Calculated properties

bare C54-TiSi2(001), surface Ti atom (bonded to H and 8 Si, and to Se of the adsorbate; level with the adsorbate-free surface's top heavy atom) beside reacted H2Se (split into HSe (on Si and Ti) and H (on Si and Ti)), coverage 0.64 per nm² / PBEsol ΔSCF on r²SCAN+rVV10 geometries (remark: its lab check passed, but had no case like this; the thin slab distorts; the surface is metastable, as it has a lower form; other products may be lower) / Ti 2p3/2 relative binding energy (substrate line set to zero): 0.57 eV
bare TiN(100), surface Ti atom (bonded to H and 5 N; 0.1 Å above the adsorbate-free surface's top heavy atom) beside the adsorbed product of the step N2H4 → NHNH2* + H* (N2H4 dissociates at a bond to H), coverage 0.86 per nm² / r²SCAN ΔSCF on r²SCAN+rVV10 geometries (remark: its lab check passed, but had no case like this; the program warned about the relaxation's electronic state; the product may have lower forms) / Ti 2p3/2 relative binding energy (substrate line set to zero): 0.30 eV / Ti 2p3/2 BE shift from the substrate line (initial-state part only): 0.24 eV / ΔBE_final(Ti 2p3/2) vs. substrate peak: 0.06 eV